Simulation summary

anatase-type TiO2 with Ti-site co-doping by 1 Be and 2 Sb per 8 formula units, lowest arrangement found, stress-free, space group P1 | r2SCAN+rVV10 (remark: not checked against measurements) | share of O in the valence band edge 0.95 | share of Ti in the conduction band edge 0.98
anatase TiO2 with 1 Y for Ti and 1 Cl for O in 8 formula units, lowest arrangement found, stress-free, space group Cm | r2SCAN+rVV10 (remark: not checked against measurements; functionals give different space groups) | share of O in the valence band edge 0.93 | share of Ti in the conduction band edge 0.96
anatase TiO2 with 5 Hf for Ti in 8 formula units, one quasi-random cell, stress-free, space group P2 | r2SCAN+rVV10 (remark: not checked against measurements) | share of O in the valence band edge 0.97 | share of Ti in the conduction band edge 0.80 | share of Hf in the conduction band edge 0.16
(Dy, Ta) co-doped rutile TiO2 with 1 Dy and 1 Ta on Ti sites in 8 formula units, lowest arrangement found, stress-free, space group Cm | r2SCAN+rVV10 (remark: not checked against measurements; 4f levels left out) | share of O in the valence band edge 0.98 | share of Ti in the conduction band edge 0.92
periodic stack of TiO2 and SiO2 (100) layers sharing one rutile lattice, 5 and 1 cation planes in turn, stress-free, space group P2/m | r2SCAN+rVV10 (remark: not checked against measurements) | share of O in the valence band edge 0.99 | share of Ti in the conduction band edge 0.93 | share of O in the conduction band edge 0.06
anatase-type TiO2 with Ti-site co-doping by 1 Al and 1 Sb per 8 formula units, lowest arrangement found, stress-free, space group P-42m | r2SCAN+rVV10 (remark: not checked against measurements) | share of O in the valence band edge 0.97 | share of Ti in the conduction band edge 0.98
8-formula-unit anatase TiO2 cell containing 4 Sc_Ti and 2 oxygen vacancies (V_O), lowest arrangement found, stress-free, space group C2/m | r2SCAN+rVV10 (remark: not checked against measurements; the anatase cell is partly reconstructed) | share of O in the valence band edge 0.96 | share of Ti in the conduction band edge 0.82 | share of O in the conduction band edge 0.10 | share of Sc in the conduction band edge 0.08
Zr-alloyed SrTiO3 perovskite with 1 Zr on the Ti sublattice per 8 formula units, stress-free, space group R3 | r2SCAN+rVV10 (remark: not checked against measurements) | share of O in the valence band edge 0.98 | share of Ti in the conduction band edge 0.91 | share of O in the conduction band edge 0.06
Ba-alloyed SrTiO3 perovskite with 1 Ba on the Sr sublattice per 4 formula units, (001) film at -1% biaxial strain, space group P4mm | r2SCAN+rVV10 (remark: not checked against measurements; for one orientation of the dopants) | share of O in the valence band edge 0.99 | share of Ti in the conduction band edge 0.95
La-doped anatase TiO2 with 2 La on the Ti sublattice and 2 H at interstitial sites per 8 f.u., lowest arrangement found, stress-free, space group P-1 | r2SCAN+rVV10 (remark: not checked against measurements; the anatase cell is partly reconstructed) | share of O in the valence band edge 0.94 | share of Ti in the conduction band edge 0.97
(001)-oriented SrTiO3/BaTiO3 perovskite superlattice, 3 and 1 cation planes in turn, stress-free, space group Cm | r2SCAN+rVV10 (remark: not checked against measurements; its symmetry isn't settled) | share of O in the valence band edge 0.99 | share of Ti in the conduction band edge 0.93 | share of O in the conduction band edge 0.05
CaZrO3 perovskite, stress-free, space group Pnma | r2SCAN+rVV10 (remark: not checked against measurements) | share of O in the valence band edge 0.96 | share of Zr in the conduction band edge 0.86 | share of O in the conduction band edge 0.08 | share of Ca in the conduction band edge 0.06
Ruddlesden-Popper Ca3Zr2O7, (001) film at 0% biaxial strain, space group Cmc21 | r2SCAN+rVV10 (remark: not checked against measurements) | share of O in the valence band edge 0.95 | share of Zr in the conduction band edge 0.81 | share of Ca in the conduction band edge 0.12 | share of O in the conduction band edge 0.07
anatase cell of 12 TiO2 units in which calcium replaces 1 of the titanium atoms and 1 oxygen atom is missing, lowest arrangement found, stress-free, space group Cm | r2SCAN+rVV10 (remark: not checked against measurements) | share of O in the valence band edge 0.97 | share of Ti in the conduction band edge 0.93 | share of O in the conduction band edge 0.07
anatase TiO2 with 2 Y for Ti and 2 Cl for O in 8 formula units, lowest arrangement found, stress-free, space group P-1 | r2SCAN+rVV10 (remark: not checked against measurements; functionals give different forms of the anatase cell) | share of O in the valence band edge 0.94 | share of Ti in the conduction band edge 0.96
perovskite SrTiO3 with 2 La substituting for Sr and 1 Sr vacancy per 8 formula units, lowest arrangement found, stress-free, space group P-4m2 | r2SCAN+rVV10 (remark: not checked against measurements) | share of O in the valence band edge 0.98 | share of Ti in the conduction band edge 0.93 | share of O in the conduction band edge 0.05
Ca-alloyed SrTiO3 perovskite with 4 Ca on the Sr sublattice per 8 formula units, one quasi-random cell, (001) film at -2% biaxial strain, space group P42mc | r2SCAN+rVV10 (remark: not checked against measurements; for one orientation of the dopants) | share of O in the valence band edge 0.98 | share of Ti in the conduction band edge 0.94
rutile-phase TiO2, (110) film at +2% biaxial strain, space group Ima2 | r2SCAN+rVV10 (remark: not checked against measurements) | share of O in the valence band edge 0.98 | share of Ti in the conduction band edge 0.96
rutile TiO2, (101) film strained 25% of the way to the lattice of RhO2, space group P21/c | r2SCAN+rVV10 (remark: not checked against measurements) | share of O in the valence band edge 0.97 | share of Ti in the conduction band edge 0.96
perovskite SrTiO3 with 2 Y substituting for Sr and 1 Sr vacancy per 4 formula units, lowest arrangement found, stress-free, space group Pm | r2SCAN+rVV10 (remark: not checked against measurements) | share of O in the valence band edge 0.94 | share of Ti in the conduction band edge 0.92 | share of O in the conduction band edge 0.05
(Sr, Ta) co-doped rutile TiO2 with 1 Sr and 2 Ta on Ti sites in 8 formula units, lowest arrangement found, stress-free, space group Cm | r2SCAN+rVV10 (remark: not checked against measurements) | share of O in the valence band edge 0.98 | share of Ti in the conduction band edge 0.88 | share of Ta in the conduction band edge 0.07 | share of O in the conduction band edge 0.05
Ba2TiO4 (Ruddlesden-Popper), (001) film at 0% biaxial strain, space group Fmm2 | r2SCAN+rVV10 (remark: not checked against measurements) | share of O in the valence band edge 0.93 | share of Ba in the valence band edge 0.06 | share of Ti in the conduction band edge 0.94 | share of O in the conduction band edge 0.05
anatase-type TiO2 doped with 1 Ti-site Be and 2 O-site F per 8 formula units, lowest arrangement found, stress-free, space group P1 | r2SCAN+rVV10 (remark: not checked against measurements) | share of O in the valence band edge 0.97 | share of Ti in the conduction band edge 0.97
a (100) superlattice of rutile TiO2 and SnO2, 3 and 1 cation planes in turn, stress-free, space group P2 | r2SCAN+rVV10 (remark: not checked against measurements) | share of O in the valence band edge 0.99 | share of Ti in the conduction band edge 0.89 | share of O in the conduction band edge 0.07
rutile TiO2 codoped with 1 Lu_Ti and 1 F_O per 8 f.u., lowest arrangement found, stress-free, space group Imm2 | r2SCAN+rVV10 (remark: not checked against measurements; 4f levels left out) | share of O in the valence band edge 0.97 | share of Ti in the conduction band edge 0.93 | share of O in the conduction band edge 0.06
superlattice of alternating (001) layers of anatase TiO2 and SnO2, 3 and 1 cation planes in turn, stress-free, space group P-4m2 | r2SCAN+rVV10 (remark: not checked against measurements) | share of O in the valence band edge 0.97 | share of Ti in the conduction band edge 0.98
(111)-oriented SrTiO3/SrZrO3 perovskite superlattice, 1 and 1 cation planes in turn, stress-free, space group P21/c | r2SCAN+rVV10 (remark: not checked against measurements) | share of O in the valence band edge 0.96 | share of Ti in the conduction band edge 0.73 | share of Zr in the conduction band edge 0.18
perovskite CaTiO3 with 4 Zr for Ti in 8 formula units, one quasi-random cell, stress-free, space group P1 | r2SCAN+rVV10 (remark: not checked against measurements) | share of O in the valence band edge 0.95 | share of Ti in the conduction band edge 0.83 | share of O in the conduction band edge 0.08 | share of Zr in the conduction band edge 0.07
periodic stack of TiO2 and GeO2 (001) layers sharing one rutile lattice, 1 and 1 cation planes in turn, stress-free, space group Cmmm | r2SCAN+rVV10 (remark: not checked against measurements) | share of O in the valence band edge 0.99 | share of Ti in the conduction band edge 0.72 | share of Ge in the conduction band edge 0.17 | share of O in the conduction band edge 0.11
(111)-oriented SrTiO3/CaTiO3 perovskite superlattice, 1 and 3 cation planes in turn, stress-free, space group P21 | r2SCAN+rVV10 (remark: not checked against measurements) | share of O in the valence band edge 0.95 | share of Ti in the conduction band edge 0.95
(Y, P) co-doped rutile TiO2 with 1 Y and 1 P on Ti sites in 8 formula units, lowest arrangement found, stress-free, space group P1 | r2SCAN+rVV10 (remark: not checked against measurements) | share of O in the valence band edge 0.97 | share of Ti in the conduction band edge 0.93 | share of O in the conduction band edge 0.07
periodic stack of TiO2 and ZrO2 (100) layers sharing one rutile lattice, 2 and 1 cation planes in turn, stress-free, space group Pnn2 | r2SCAN+rVV10 (remark: not checked against measurements; the rutile cell can't hold a distortion that may lower it) | share of O in the valence band edge 0.99 | share of Ti in the conduction band edge 0.90 | share of O in the conduction band edge 0.05 | share of Zr in the conduction band edge 0.05